Y2GaSi2, (100)-cut slab, roughly 8 angstroms thick, using the ordered phase's crystallographic axes, outermost yttrium atoms replaced by lanthanum by HISS => WF 2.93 eV
B27-TiB, Al substituting for B (AlB), site fraction 1/16 by HSE06 => density of electronic states g(E) within roughly 0.4 eV on either side of the Fermi level 0.353 states/eV per atom
FeAl6 [Cmcm, orthorhombic], Ga substituting for Al (GaAl) (site 2 of 3), site fraction 1/24 by PET-OMat-S (machine-learned potential) => energy of substitution 0.16 eV
Mg3IrCu [Cmcm, orthorhombic], (1 0 0) facet, t_film = 8.9 Å by HSE06 => WF 3.68 eV
W3Mo3RuIr [R3, rhombohedral], Cu substituting for Ir (CuIr), site fraction 1/4 by r²SCAN => density of electronic states g(E) within roughly 0.4 eV on either side of the Fermi level 0.922 states/eV per atom
Hf2SSe3 [Pmn21] by PET-OMAD-S+D3(BJ) (machine-learned potential) => isotropic shear modulus μ (Hill approximation) 27.48 GPa, Young's modulus (Voigt–Reuss–Hill average) 68.29 GPa, polycrystalline Poisson's ratio ν (Hill average) 0.242
La3Ag2NiGa3 [P-62m, hexagonal] by HSE06 => theoretical band gap 0.00 eV
CdInAsS [R3m, rhombohedral], (11-20) facet, t_film = 12.7 Å by r²SCAN+SOC => theoretical band gap 1.30 eV
Nb6WRh [I4/mmm, tetragonal], (1 0 0) facet, t_film = 11.4 Å by HSE12 (remark: doubtful: it includes the strain energy of another functional's geometry) => surface energy σ 2.73 J/m2
SrMg2PtIn [I4mm, tetragonal], Hg substituting for In (HgIn), site fraction 1/5 by r²SCAN => density of electronic states g(E) within roughly 0.4 eV on either side of the Fermi level 0.490 states/eV per atom
La2Ni4P3 [I-4m2, tetragonal], (1 0 0) facet, t_film = 7.9 Å by N12 => density of electronic states g(E) within roughly 0.2 eV on either side of the Fermi level 0.670 states/eV per atom
Ni2Cu [I4_1/amd, tetragonal] by r²SCAN+rVV10 => density of electronic states g(E) within roughly 0.4 eV on either side of the Fermi level 0.979 states/eV per atom, near-E_F spin polarization -65.98 %, largest atomic spin magnetic moment 0.663 μ_B
W2AlInO8 [Cm] by r²SCAN => formation energy from the elements -2.39 eV atom⁻¹
Sc2Pd2Ge [C2/c, monoclinic], (1 0 0) facet, t_film = 8.5 Å by AM05 => WF 2.70 eV
NiAs-type TiSe, Cu substituting for Ti (CuTi), site fraction 1/18 by optB86b-vdW (remark: doubtful: it includes the strain energy of another functional's geometry) => energy of substitution 2.20 eV
As2OS2 [P1, triclinic], two-dimensional crystal, 2-layer-thick film by PBEsol+D3(BJ) => electron affinity (EA) 4.02 eV
CsClF2 [C2/m, monoclinic], Se substituting for Cl (SeCl), site fraction 1/8 by HSE06 => energy of substitution 0.22 eV
Y3NiAl3 [P-1, triclinic] by vdW-DF-C09 => density of electronic states g(E) within roughly 0.4 eV on either side of the Fermi level 0.912 states/eV per atom
Ti6RuFe [I4/mmm, tetragonal] by GGA-PBEsol => density of electronic states g(E) within roughly 0.2 eV on either side of the Fermi level 1.155 states/eV per atom, isotropic shear modulus μ (Hill approximation) 67.65 GPa, Young's modulus (Voigt–Reuss–Hill average) 176.7 GPa, elastic stiffness coefficient c11 233.3 GPa, elastic stiffness coefficient c12 140.8 GPa, elastic stiffness coefficient c13 101.4 GPa
Cu4Al [P-3m1, trigonal], (0001) facet, t_film = 20.3 Å by r²SCAN => surface energy σ 1.63 J/m2
TiWCo4Ru2Al4 [Pmm2, orthorhombic] by PET-OMat-S (machine-learned potential) => isotropic shear modulus μ (Hill approximation) 85.22 GPa, Young's modulus (Voigt–Reuss–Hill average) 222.9 GPa, highest Γ-point phonon frequency of the simulation cell 371.0 1/cm, energy relative to the composition-weighted average of TiWRu6Al4 and TiWCo6Al4 in their Pmmm forms -5.586 meV atom⁻¹, polycrystalline Poisson's ratio ν (Hill average) 0.308, isotropic aggregate V_P 6.069 km s⁻¹
ZrPdGe [Pnma], (001) surface, 11.5 Å film by MACE-MPA-0+D3(BJ) (machine-learned potential) => surface energy σ 2.58 J/m2
Nb8W [I4/mmm, tetragonal], (1 1 0) facet, t_film = 13.8 Å by PET-OMAD-S (machine-learned potential) => surface energy σ 2.15 J/m2
Au3Sn2Bi [P2_1/m, monoclinic] by LDA (remark: doubtful: it includes the strain energy of another functional's geometry) => formation energy from the elements 0.01 eV atom⁻¹
Ti5RhCo4 [P4/mmm, tetragonal], (1 0 1) facet, t_film = 11.5 Å by r²SCAN (remark: doubtful) => theoretical band gap 0.00 eV
Ba3Ti2MnO9 [P-3m1, trigonal], neutral antisite Mn on the Ti sublattice (MnTi), 45-atom supercell by r²SCAN (remark: doubtful: the cells may differ in a second way, such as a distortion that only some of them made, so their differences needn't come from the stated change) => maximum atomic displacement in the host lattice 0.120 Å
Ba3SrNb2O9 [P-3m1], Re substituting for Nb, 25% Re by MGGAC => net spin magnetisation per cell 2.046 μ_B, largest atomic spin magnetic moment 1.468 μ_B
Cs2RuCl4Br2 [I4/mmm, tetragonal] by GGA-PBEsol => formation energy from the elements -1.28 eV atom⁻¹
LaHf2Pd9 [P4/mmm, tetragonal], Ti substituting for Hf (TiHf), site fraction 1/4 by GGA-PBEsol => energy of substitution 1.01 eV
K5AuI4 [I4/mmm, tetragonal] by r²SCAN => lattice constant a 4.969 Å, unit-cell parameter c 35.07 Å
HfW2O8 [P-3m1, trigonal] by PET-OMat-S+D3(BJ) (machine-learned potential) => atomic volume 17.0 Å³ per atom
Mg2La3Au3Sn [Amm2, orthorhombic], (0 1 0) facet, t_film = 19.6 Å by MACE-MPA-0 (machine-learned potential) => surface energy σ 0.93 J/m2